Computed values

crystal  space group  system  functional  remark  in-plane (⊥ c) lattice thermal conductivity at 300 K [W/(m K)]  lattice contribution to the thermal conductivity in the c direction at 300 K [W/(m K)]
4H-SiC  P63mc  Cu on C's site, 4H polytype, quasi-cubic (k) C site, neutral, 3 unpaired electrons, 1e20 defects/cm³  PBEsol (partly with r2SCAN force constants) + T-matrix and Boltzmann transport  the same calculation in r2SCAN missed its lab check; leaves out scattering by the defect's spin or reorientation; from a small supercell, whose images affect the defect strongly  163  146